Calculated properties

Crystal  Space group  System  Functional  Remark  Highest-frequency Γ mode without LO–TO splitting [1/cm]
LiCuGa₂O₄  P6̄m2, No. 187  -  r2SCAN meta-GGA  without LO-TO splitting  905
FrScSe₂  P6₃/mmc, No. 194  -  r2SCAN+D3(BJ)  without LO-TO splitting  289
Hf3S3SeTe2  P31m  -  rVV10  without LO-TO splitting  276
TaNbPd₂  P4mm, No. 99  on the lattice of TaVPd2  PET-MAD-S 1.6 (machine-learned potential)  without LO-TO splitting  249
WSi  P213  -  HSE12s  without LO-TO splitting  454
Rb₂PdS₂  Immm, No. 71  on the lattice of K2PdS2  GGA-PBEsol  without LO-TO splitting  338
CaIrCoSi₂  I4̄m2, No. 119  -  PET-OMat-S (machine-learned potential)  without LO-TO splitting  413
Hf₄PtPd  P4/mmm, No. 123  -2.4% uniaxial strain along [001]  GGA-PBEsol  without LO-TO splitting  180